Ni2Ru3 [R-3m], on the lattice of Ni2Cu3 by DFT (PBEsol) => mean density of states in a window of roughly ±0.2 eV centred on E_F 1.239 states/eV per atom
cubic GaNY3 [Pm-3m], uniaxial strain ∥ [001]: -0.8% by r²SCAN+SOC => mean density of states in a window of roughly ±0.2 eV centred on E_F 0.364 states/eV per atom, energy difference ΔE with respect to the unstrained lattice 0.817 meV/atom, uniaxial stress (+ tensile, − compressive) -1.556 GPa
epsilon1-Cu3Ge [Pmmn], +1% biaxial strain in the (010) plane by DFT-LDA => mean density of states in a window of roughly ±0.2 eV centred on E_F 0.282 states/eV per atom
cubic AgRuVZn [F-43m], keeping the VRuRhZn lattice by optB88-vdW => mean density of states in a window of roughly ±0.2 eV centred on E_F 0.954 states/eV per atom, Fermi-surface average of v_F 2.905 10⁵ m/s, degree of spin polarisation around E_F 26.32 %, maximum local spin moment 0.948 μB
cubic Mn3Pd [Pm-3m] by r2SCAN meta-GGA => mean density of states in a window of roughly ±0.2 eV centred on E_F 0.814 states/eV per atom, Fermi-surface average of v_F 3.584 10⁵ m/s, degree of spin polarisation around E_F -64.48 %, maximum local spin moment 3.591 μB
TiZn2Ga [P4/mmm], on the lattice of VZn2Ga by vdW-DF2 => mean density of states in a window of roughly ±0.2 eV centred on E_F 0.409 states/eV per atom, Fermi-surface average of v_F 4.820 10⁵ m/s
HfTaTi2N2 [Pm] by r²SCAN+SOC => mean density of states in a window of roughly ±0.2 eV centred on E_F 0.435 states/eV per atom
monoclinic NbTaV3 [Cm] by HSE12s => mean density of states in a window of roughly ±0.2 eV centred on E_F 0.996 states/eV per atom
hexagonal B4ScY [P6/mmm] by HSE12 => mean density of states in a window of roughly ±0.2 eV centred on E_F 0.205 states/eV per atom, Hill shear modulus 192.9 GPa, modulus of elasticity (Hill average) 430.4 GPa, elastic constant C11 463.9 GPa, elastic constant C12 42.71 GPa, elastic constant C13 67.74 GPa
cubic BiErPt [F-43m], biaxially strained by +1% in the (001) plane by WC (remark: doubtful: the run may have ended in a false, metastable or unconverged electronic or spin state) => mean density of states in a window of roughly ±0.2 eV centred on E_F 6.088 states/eV per atom, Fermi-surface average of v_F 0.376 10⁵ m/s, degree of spin polarisation around E_F -94.33 %, maximum local spin moment 2.567 μB
ZrTiAs2 [P63mc] by WC => mean density of states in a window of roughly ±0.2 eV centred on E_F 0.403 states/eV per atom
rhombohedral Cu3Pt [R-3m] by r2SCAN meta-GGA => mean density of states in a window of roughly ±0.2 eV centred on E_F 0.391 states/eV per atom, Fermi-surface average of v_F 7.240 10⁵ m/s
hexagonal ScTa5 [P-62m] by DFT (PBEsol) => mean density of states in a window of roughly ±0.2 eV centred on E_F 1.267 states/eV per atom, directionally averaged bare plasma frequency 3.546 eV, basal-plane Drude plasma energy ħω_p 3.246 eV, Drude plasma frequency for light polarized along c 4.081 eV, ⟨ρλ⟩ (orientational average) 11.77 10⁻¹⁶ Ω m², ρλ figure of merit for basal-plane transport 13.90 10⁻¹⁶ Ω m²
Ta3Ti2N5 [P-6m2] by DFT-LDA => mean density of states in a window of roughly ±0.2 eV centred on E_F 0.527 states/eV per atom, maximum local spin moment 0.000 μB
cubic LaZn [Pm-3m] by rev-vdW-DF2 => mean density of states in a window of roughly ±0.2 eV centred on E_F 1.034 states/eV per atom, Fermi-surface average of v_F 4.103 10⁵ m/s, Hill shear modulus 25.85 GPa, modulus of elasticity (Hill average) 65.96 GPa, elastic constant C11 72.67 GPa, elastic constant C12 37.24 GPa
trigonal GaSc3Zn2 [P-3m1] by AM05 => mean density of states in a window of roughly ±0.2 eV centred on E_F 0.801 states/eV per atom
tetragonal Rh2ScZr [P4/mmm] by r²SCAN+rVV10 => mean density of states in a window of roughly ±0.2 eV centred on E_F 0.755 states/eV per atom
HfTi2Ga [Pmmm] by AM05 => mean density of states in a window of roughly ±0.2 eV centred on E_F 1.199 states/eV per atom, Fermi-surface average of v_F 2.593 10⁵ m/s
orthorhombic B4Rh2Ta [Immm] by rVV10 => mean density of states in a window of roughly ±0.2 eV centred on E_F 0.222 states/eV per atom
orthorhombic AgInSr [Imm2] by LDA (VWN) => mean density of states in a window of roughly ±0.2 eV centred on E_F 0.578 states/eV per atom
CaCuPN [P4/nmm] by DFT-LDA => mean density of states in a window of roughly ±0.2 eV centred on E_F 0.177 states/eV per atom
rhombohedral Br6MoNa2 [R-3], uniaxial strain ∥ [11-20]: -4.5% by SOGGA => mean density of states in a window of roughly ±0.2 eV centred on E_F 0.600 states/eV per atom, degree of spin polarisation around E_F 100 %, maximum local spin moment 1.692 μB
orthorhombic In2RhY [Cmcm], under biaxial strain of +1.6% in the (100) plane, other dimensions fixed by v2-sregTM => mean density of states in a window of roughly ±0.2 eV centred on E_F 0.575 states/eV per atom
hexagonal Fe3Ge2Sn [P6/mmm] by HSE06 hybrid DFT => mean density of states in a window of roughly ±0.2 eV centred on E_F 0.294 states/eV per atom, degree of spin polarisation around E_F -3.28 %, maximum local spin moment 2.905 μB
V4NiPd [Cmmm], +3% biaxial strain in the (001) plane by r2SCAN meta-GGA => mean density of states in a window of roughly ±0.2 eV centred on E_F 1.073 states/eV per atom, energy difference ΔE with respect to the unstrained lattice 11.48 meV/atom, mean in-plane normal stress in the tension-positive convention 5.031 GPa
tetragonal ordered CdSn0.5Si0.5Bi2 [I-42m] by DFT-LDA => mean density of states in a window of roughly ±0.2 eV centred on E_F 0.234 states/eV per atom
PtAs [P-3m1] by r2SCAN meta-GGA => mean density of states in a window of roughly ±0.2 eV centred on E_F 0.352 states/eV per atom, Fermi-surface average of v_F 9.334 10⁵ m/s, directionally averaged bare plasma frequency 6.866 eV, basal-plane Drude plasma energy ħω_p 7.337 eV, Drude plasma frequency for light polarized along c 5.810 eV, ⟨ρλ⟩ (orientational average) 10.75 10⁻¹⁶ Ω m²
orthorhombic silicon ditelluride [Ibam], under an applied pressure of 6 GPa by DFT-LDA => mean density of states in a window of roughly ±0.2 eV centred on E_F 0.224 states/eV per atom
monoclinic BiCu3Te4 [C2/m] by HISS => mean density of states in a window of roughly ±0.2 eV centred on E_F 0.289 states/eV per atom
hexagonal CdMoN2 [P63mc] by PBEsol+SOC => mean density of states in a window of roughly ±0.2 eV centred on E_F 0.150 states/eV per atom
tetragonal BaO2Sc2 [I4/mmm] by HISS => mean density of states in a window of roughly ±0.2 eV centred on E_F 0.221 states/eV per atom, Hill shear modulus 26.91 GPa, modulus of elasticity (Hill average) 67.10 GPa, elastic constant C11 104.5 GPa, elastic constant C12 18.41 GPa, elastic constant C13 24.14 GPa
Zr4WCr [P4/mmm] by r2SCAN meta-GGA => mean density of states in a window of roughly ±0.2 eV centred on E_F 1.234 states/eV per atom, degree of spin polarisation around E_F 4.47 %, maximum local spin moment 3.350 μB